First-principles data

When Mo3TaS5Te3 in Pm, No. 6 (+1.6% uniaxial strain along [100]) is calculated with r²SCAN+D3(BJ), the maximum distance from S to its first-shell neighbors is 2.470 Å. When Zn8Cd2S8TeSe in Pm, No. 6 (+0.75% uniaxial strain along [100]) is calculated with GGA-PBEsol, the maximum distance from S to its first-shell neighbors is 2.521 Å and the mean transverse strain ε_trans is -0.228 %. When GaCuSSe in Cc, No. 9 (at 8 GPa) is calculated with GGA-PBEsol, the maximum distance from S to its first-shell neighbors is 2.251 Å and the change in cell volume is -8.013 %. We ran GGA-PBE on La4Se3S2O2 in Amm2, No. 38 and found that its maximum distance from S to its first-shell neighbors is 2.762 Å. We ran r²SCAN on GeSb2S2Te2 in Cm (at 0.5 GPa) and found that its maximum distance from S to its first-shell neighbors is 3.182 Å and its change in cell volume is -2.641 %. We ran r²SCAN+D3(BJ) on demicheleite-(Cl) (BiSCl) in Pnma (at 6 GPa) and found that its maximum distance from S to its first-shell neighbors is 2.652 Å and its change in cell volume is -12.93 %. When ZrPtS4 in P2/m (+2.4% uniaxial strain along [010]) is calculated with PBE+D3(BJ), the maximum distance from S to its first-shell neighbors is 2.567 Å and the mean transverse strain ε_trans is -0.767 %. We ran GGA-PBE on HgZnGa4S8 in C2 (at 6 GPa) and found that its maximum distance from S to its first-shell neighbors is 2.509 Å and its change in cell volume is -10.78 %. We ran rev-vdW-DF2 on Sn4S2SeTe in Pm, No. 6 (-1% biaxial strain in the (100) plane) and found that its maximum distance from S to its first-shell neighbors is 2.699 Å and its (100) out-of-plane strain is 1.259 %. When TiSO5 in Pnma (-0.8% biaxial strain in the (100) plane) is calculated with GGA-PBE, the maximum distance from S to its first-shell neighbors is 1.486 Å and the (100) out-of-plane strain is 0.548 %. We ran r²SCAN on SnSr2S4 in Ama2, No. 40 (+2% uniaxial strain along [100]) and found that its maximum distance from S to its first-shell neighbors is 2.425 Å and its mean transverse strain ε_trans is -0.626 %. When SnSSe in P2/m, No. 10 (+3% uniaxial strain along [001]) is calculated with PBE+D3(BJ), the maximum distance from S to its first-shell neighbors is 2.646 Å and the mean transverse strain ε_trans is -0.975 %. When ordered GeS0.25Se1.75 in C2, No. 5 (+0.5% biaxial strain in the (010) plane) is calculated with r²SCAN, the maximum distance from S to its first-shell neighbors is 2.246 Å and the (010) out-of-plane strain is -0.258 %. When Ge2Sb2S5 in Cm, No. 8 (-2% biaxial strain in the (001) plane) is calculated with r²SCAN, the maximum distance from S to its first-shell neighbors is 3.260 Å and the (001) out-of-plane strain is 1.050 %. We ran r²SCAN on Zn3SSe2 in Cmc21 (-4.5% biaxial strain in the (100) plane) and found that its maximum distance from S to its first-shell neighbors is 2.320 Å and its (100) out-of-plane strain is 4.498 %. When MoW2S9 in Cmmm, No. 65 is calculated with GGA-PBE, the maximum distance from S to its first-shell neighbors is 2.360 Å. When VBiS4 in P2/m, No. 10 (+1% biaxial strain in the (100) plane) is calculated with PBE+D3(BJ), the maximum distance from S to its first-shell neighbors is 2.405 Å and the (100) out-of-plane strain is -0.745 %. We ran GGA-PBE on SnPbSSe in Pmm2, No. 25 (-0.75% biaxial strain in the (001) plane) and found that its maximum distance from S to its first-shell neighbors is 3.396 Å and its (001) out-of-plane strain is 0.657 %. We ran r²SCAN on RuSr2O2S2 in Imm2, No. 44 (-1% biaxial strain in the (001) plane) and found that its maximum distance from S to its first-shell neighbors is 3.366 Å and its (001) out-of-plane strain is 0.682 %. We ran GGA-PBEsol on ordered VSe0.5S0.5 in Pmmn, No. 59 (-1.6% biaxial strain in the (010) plane) and found that its maximum distance from S to its first-shell neighbors is 2.314 Å and its (010) out-of-plane strain is 1.137 %. When ordered SnSe1.25S0.75 in Cm, No. 8 (+1.5% uniaxial strain along [001]) is calculated with PBE+D3(BJ), the maximum distance from S to its first-shell neighbors is 2.620 Å and the mean transverse strain ε_trans is -0.154 %. When ordered SnS1.5Se0.5 in Pmc2_1, No. 26 (-2% uniaxial strain along [010]) is calculated with PBE+D3(BJ), the maximum distance from S to its first-shell neighbors is 2.607 Å and the mean transverse strain ε_trans is 0.542 %. When WTiS4 in Imma (at 10 GPa) is calculated with r²SCAN, the maximum distance from S to its first-shell neighbors is 2.385 Å and the change in cell volume is -11.21 %. When Sn3HfS7Se in Pm, No. 6 (+2% uniaxial strain along [100]) is calculated with PBE+D3(BJ), the maximum distance from S to its first-shell neighbors is 2.736 Å and the mean transverse strain ε_trans is -0.493 %. When indium(II) sulfide in Pnnm, No. 58 (+2.4% biaxial strain in the (100) plane) is calculated with GGA-PBE, the maximum distance from S to its first-shell neighbors is 2.599 Å and the (100) out-of-plane strain is -4.951 %. When Cu3AsS4 in Pmn21 (-1.6% biaxial strain in the (001) plane) is calculated with r²SCAN, the maximum distance from S to its first-shell neighbors is 2.287 Å and the (001) out-of-plane strain is 0.916 %. When Cd4SeSTe2 in Pm, No. 6 (+2.4% biaxial strain in the (001) plane) is calculated with r²SCAN, the maximum distance from S to its first-shell neighbors is 2.663 Å and the (001) out-of-plane strain is -2.464 %. When Mo2WNbS8 in Pmm2, No. 25 is calculated with r²SCAN+D3(BJ), the maximum distance from S to its first-shell neighbors is 2.458 Å. We ran PBE+D3(BJ) on Mo2WTaS8 in Pmm2, No. 25 (+2.4% uniaxial strain along [100]) and found that its maximum distance from S to its first-shell neighbors is 2.447 Å and its mean transverse strain ε_trans is -0.415 %. When FeCsS2 in Immm, No. 71 (+1% uniaxial strain along [010]) is calculated with r²SCAN, the maximum distance from S to its first-shell neighbors is 2.239 Å and the mean transverse strain ε_trans is -0.146 %. When SnCu2Tl2S4 in Ibam, No. 72 (+2.4% biaxial strain in the (100) plane) is calculated with GGA-PBEsol, the maximum distance from S to its first-shell neighbors is 2.465 Å and the (100) out-of-plane strain is -2.675 %. When MnCd4S5 in R3m, No. 160 (-3% biaxial strain in the (0001) plane, other dimensions held) is calculated with LDA (remark: doubtful), the maximum distance from S to its first-shell neighbors is 2.453 Å.